Computed values

At the DFT-PBEsol level, TaNb2 (space group I4/mmm) (remark: without LO-TO splitting) shows a highest zone-center phonon of 197 cm⁻¹.